When In5Al7O18 in Cm is calculated with HSE06, the calculated band gap is 4.6 eV.

We ran r2SCAN on Ca2YAl3Hf2O12 in I41/acd and found that its density is 5.51 g/cm³, its energy above competing phases is -14 meV/atom and its cohesive energy is 6.88 eV/atom.

When interstitial H in W2MoCl6 in Cmce is calculated with the study of a defect in DD-RSH-CAM (with r²SCAN+rVV10's lattice and size correction), the formation energy of interstitial H⁺ at the valence-band top, from H2 gas, by DD-RSH-CAM is -0.46 eV.

When F on O's site in NaAlO2 in I-42d is calculated with a hydrogen-like model (on r²SCAN's band mass) (remark: a hydrogen-like estimate), the dopant donor level below the conduction-band bottom, by HSE06 is 0.15 eV and the defect's deepest level by HSE06, from the nearer band edge is 0.15 eV.

When TiPt12In3 in P4/mmm is calculated with r2SCAN, the surface energy of the lowest termination of the easiest face is 1.42 J/m², the work function of the lowest termination of the easiest face is 4.92 eV and the share of Pt in the easiest face as seen from above is 73 %.

When Na2Li2Zn3S5 in R3m is calculated with r2SCAN, the shear modulus is 29 GPa and the Young's modulus is 73 GPa.

When Sc2Hf3Co3Cu2Sn2Sb3 in Imm2 is calculated with r²SCANh, the calculated least direct gap is 0.88 eV and the density is 9.06 g/cm³.

When Ga4BiAs3 in P-43m is calculated with r²SCAN+rVV10, the volume is 25 Å³/atom.

We ran HSE06 on ScInS2 in R-3m and found that its calculated least direct gap is 2.18 eV and its calculated band gap with spin-orbit coupling is 0.82 eV.

When Hf9ZrInGa3C6Sb in P3m1 is calculated with r2SCAN, the shear modulus is 96 GPa and the Young's modulus is 235 GPa.

We ran r²SCAN+U on La2MgHfO6 in R-3 and found that its volume is 13 Å³/atom.

When K2SeS4 in P-1 is calculated with HSE06+D3, the magnetic moment is 0.0 μB/atom.

When Ta4Si2C3 in P-3m1 is calculated with r2SCAN, the magnetic moment is 0.0 μB/atom.

When ordered Mg0.5Zn0.5S in R3m (no spin) is calculated with r2SCAN, the density is 3.03 g/cm³ and the cohesive energy is 3.56 eV/atom.

When Ba4TiBi4 in P-421c is calculated with r²SCAN+rVV10, the volume is 43 Å³/atom.

We ran r²SCAN+rVV10 on the boron nitride(11-22) surface in P3m1 and found that its surface energy is 3.6 J/m2.

When the Ba3TiO5(301) surface in I4/mcm is calculated with r2SCAN (remark: may be polar), the surface energy is 0.8 J/m2.

When Y3NbO7 in C2221 is calculated with HSE06, the calculated least direct gap is 4.66 eV and the calculated band gap with spin-orbit coupling is 4.41 eV.

When BaSc3Ru2Ge in I4/mmm is calculated with r2SCAN, the density is 5.69 g/cm³, the energy above competing phases is 258 meV/atom, the cohesive energy is 4.80 eV/atom and the states at Fermi level is 0.50 per eV per atom.

We ran r²SCAN+rVV10 on the (010) surface of WMoO6 in Pmn21 and found that its semilocal ionisation energy is 8.52 eV and its semilocal electron affinity is 6.79 eV.

We ran r2SCAN on Heusler Ru2VGa and found that its mean energy of a set of vacancies is 2.32 eV.

When palladium disulfide in P21/c is calculated with r²SCAN+rVV10, the formation energy is -0.3 eV/atom. In the lab, PdS2 (Pbca) shows a formation enthalpy of -81.2 kJ/mol (298 K).

When the (010) surface of Ga5Al4SbAs6P2 in Imm2 is calculated with r2SCAN, the surface energy is 0.6 J/m2.

We ran r2SCAN on MgNiGa5 in P4/mmm and found that its formation energy is -0.2 eV/atom.